| Crystal | Symmetry | Functional | Result |
|---|---|---|---|
| MnFe₃Co₈Ga₄ | R3̄m, no. 166 | r2SCAN meta-GGA | nearest neighbours (Fe–Co) 2.42 Å; nearest neighbours (Co–Ga) 2.43 Å; nearest neighbours (Mn–Co) 2.47 Å |
| Pd9Pt2Bi | P4/mmm | r2SCAN meta-GGA | nearest neighbours (Pd–Pt) 2.73 Å; nearest neighbours (Pd–Pd) 2.76 Å; nearest neighbours (Pd–Bi) 2.83 Å |
| K₂CaSi₄O₁₀ | P1̄, no. 2 | r2SCAN meta-GGA | nearest neighbours (Si–O) 1.57 Å; nearest neighbours (Ca–O) 2.24 Å; nearest neighbours (K–O) 2.59 Å |
| Mg₂TaMoO₆ | P2₁/m, no. 11 | r2SCAN+U | nearest neighbours (Ta–O) 1.95 Å; nearest neighbours (Mg–O) 1.99 Å; nearest neighbours (Mo–O) 2.10 Å |
| Zr₂RhSi | Amm2, no. 38 | r2SCAN meta-GGA | nearest neighbours (Rh–Si) 2.55 Å; nearest neighbours (Zr–Si) 2.76 Å; nearest neighbours (Zr–Rh) 2.77 Å |
| Sr₃Pd₄Bi₂Sb₂ | P3̄m1, no. 164 | r2SCAN+rVV10 | nearest neighbours (Pd–Bi) 2.75 Å; nearest neighbours (Pd–Sb) 2.77 Å; nearest neighbours (Sr–Pd) 3.11 Å |
| K2NpS3 | C2/m | r2SCAN+rVV10 | nearest neighbours (Np–S) 2.72 Å; nearest neighbours (K–S) 3.02 Å |
| KAg2SnF8 | P2/m | r2SCAN meta-GGA | nearest neighbours (Sn–F) 1.97 Å; nearest neighbours (Ag–F) 2.19 Å; nearest neighbours (K–F) 2.60 Å |